Q: What does optB86b-vdW give for MoSSe bilayer sliding from AbA BcB to AbA CaC stacking, lower layer S-Mo-Se and upper layer Se-Mo-S from the bottom (under +4% biaxial strain, stacking listed bottom to top, anions in uppercase) (remark: not checked against measurements; sensitive to the choice of valence shells)?
A: The binding energy per area between adjacent layers is 24.25 meV/Å², the E_barrier for interlayer sliding is 17.97 meV per unit cell, the barrier height per unit area along the sliding path is 1.845 meV/Å² and the theoretical shear strength for interlayer slip is 482 MPa.

Q: What does rev-vdW-DF2 give for the 2D heterojunction of monolayer SnS2 and polar α-In2Se3-structured monolayer Al2Se3 (1x1 on 1x1, misfit strain in the polar layer, its P away from SnS2, 6-coordinate side at the interface) (remark: not checked against measurements; sensitive to the choice of valence shells)?
A: The binding energy per area between adjacent layers is 17.62 meV/Å² and the perpendicular distance between facing atomic planes of neighbouring layers is 3.060 Å.

Task: estimate the LDA result for a PtSSe (S-Pt-Se from the bottom) on PtSe2 bilayer sliding from AbC AcB to AbC BaC stacking (anion positions in capital letters, lowest plane first, strained to remove the lattice mismatch) (remark: not checked against measurements; the LDA lacks long-range dispersion).
Answer: interlayer binding energy per area in AbC BaC stacking 17.93 meV/Å²

Q: What does optB86b-vdW give for a 6-layer stack of BN in Ab Ca Ab Bc Ca Ab stacking (stacking listed bottom to top, anions in uppercase) (remark: not checked against measurements; this method probably binds layers somewhat too strongly)?
A: The interlayer binding energy per unit area per interface is 25.66 meV/Å².

Task: estimate the rev-vdW-DF2 result for a bilayer of H-MoSeTe (Se-Mo-Te from the bottom) sliding from AbA BcB to AbA CaC stacking (stacking listed bottom to top, anions in uppercase) (remark: not checked against measurements; sensitive to the choice of valence shells).
Answer: interlayer binding energy (in AbA BcB stacking) 23.60 meV/Å², Eb for sliding out of AbA BcB stacking 24.42 meV per unit cell, sliding barrier per area (out of AbA BcB stacking) 2.427 meV/Å², activation energy for sliding away from AbA CaC stacking 15.11 meV per unit cell and peak interlayer shear stress (out of AbA BcB stacking) 594 MPa

Q: What does optB86b-vdW give for a stack of α-In2Se3 (fourfold side down), α-In2Se3 (fourfold side down) and α-In2Se3 (fourfold side up) (bottom to top) in AbBcA CaAbC BaCcB stacking (sites lettered from the bottom, anions in capitals) (remark: not checked against measurements; rough, as the gap is nearly or fully closed; sensitive to the choice of valence shells)?
A: The interlayer binding energy per unit area per interface is 19.84 meV/Å².

Task: estimate the r2SCAN+rVV10 result for the 2D heterojunction of monolayer GaSe and polar α-In2Se3-structured monolayer Al2Se3 (1x1 on 1x1, misfit strain in the polar layer, its P away from GaSe, 6-coordinate side at the interface) (remark: not checked against measurements).
Answer: binding energy per area between adjacent layers 15.20 meV/Å², perpendicular distance between facing atomic planes of neighbouring layers 3.290 Å, V(top vacuum) − V(bottom vacuum) -1.956 V and transferred electron density Δn from the polar layer to GaSe 0.53 ×10¹² cm⁻²

Q: What does rev-vdW-DF2 give for a bilayer of H-MoSTe (S-Mo-Te from the bottom) sliding from AbA BcB to AbA CaC stacking (stacking listed bottom to top, anions in uppercase) (remark: not checked against measurements; rough, as the gap is nearly or fully closed; sensitive to the choice of valence shells)?
A: The interlayer binding energy (in AbA BcB stacking) is 24.95 meV/Å², the Eb for sliding out of AbA BcB stacking is 28.95 meV per unit cell, the sliding barrier per area (out of AbA BcB stacking) is 2.993 meV/Å², the activation energy for sliding away from AbA CaC stacking is 10.05 meV per unit cell and the peak interlayer shear stress (out of AbA BcB stacking) is 703 MPa.